compound; space group; system; theory; remark; result
α-quartz SiO2; P3221; boron interstitial, charge +2, spin 1/2, about C1 symmetry, nucleus: O with 1 B at 1.52 Å and 2 Si at 1.70 to 1.75 Å, 1.52 Å from the atom with the most spin; HSE; this charge is never the stable one; "isotropic ¹⁷O hyperfine coupling a -45.9 MHz; axial ¹⁷O hyperfine coupling b (A∥ = a + 2b) -8.13 MHz; quadrupole coupling eQVzz/h of ¹⁷O 6.50 MHz; field-gradient asymmetry η 0.30; net spin on the atom (in its Voronoi cell) 0.052 electrons; net s spin on the atom (in its PAW sphere) 0.005 electrons"
alpha-Al2O3; R-3c; zirconium substitutional on aluminum, charge 0, spin 1/2, about C1 symmetry, nucleus: O with 3 Al at 1.83 to 1.99 Å and 1 Zr at 2.19 Å, 2.19 Å from the atom with the most spin; PBEsol on HSE06 geometries; -; "isotropic ¹⁷O hyperfine coupling a -7.38 MHz; axial ¹⁷O hyperfine coupling b (A∥ = a + 2b) -3.34 MHz; quadrupole coupling eQVzz/h of ¹⁷O 2.55 MHz; net spin on the atom (in its Voronoi cell) 0.041 electrons"
monoclinic HfO2; P21/c; boron substitutional on hafnium, charge +1, spin 1, about C1 symmetry, nucleus: O with 3 Hf at 2.21 to 2.28 Å and 2 O at 2.51 to 2.53 Å, with the most spin; r2SCAN on HSE06 geometries; "a lower, rearranged state exists; in a test radical the isotropic part was over 25% off the all-electron value"; "isotropic ¹⁷O hyperfine coupling a -45.8 MHz; axial ¹⁷O hyperfine coupling b (A∥ = a + 2b) -55.9 MHz"